Simulation summary

H diffusion along the Σ3 (112)[1-10] symmetric tilt grain boundary in bcc W | RPBE (remark: the same calculation in r2SCAN missed its lab check) | solute segregation energy from the preferred site in bulk tungsten (negative for binding): -0.61 eV